DFT results

## CaZnAl (space group Imm2), (100) face, 9.0 Å thick
BLYP results
electron work function: 2.67 eV

## SrLa₂Cu₆, thin film exposing the (101̄0) face, ~13 Å thick ({11-20} of the parent hexagonal lattice), outermost Cu replaced by Li
WC results
remark: doubtful
electron work function: 2.71 eV